First-principles data

1. (1̄11)-oriented monoclinic HfO₂ after surface hydroxylation (2.3 × 10¹⁴ terminal and 2.3 × 10¹⁴ bridging OH groups/cm²), surface Hf atom (bonded to 7 O, and to O of the adsorbate; 1.8 Å below the adsorbate-free surface's top heavy atom) beside adsorbed atomic O, areal coverage of 0.76 per square nanometer: r²SCAN+rVV10 shortest bond length Hf-O 2.04 Å, longest bond length Hf-O 2.42 Å, bond length Hf-O (to the adsorbate) 2.33 Å